VGe2Sb (P3m1) by rSCAN → density of electronic states g(E) within roughly 0.4 eV on either side of the Fermi level 0.586 states/eV per atom
ordered ZnS0.5Se0.5 (R3m) by MACE-MPA-0+D3(BJ) (machine-learned potential) → atomic volume 21 Å³/atom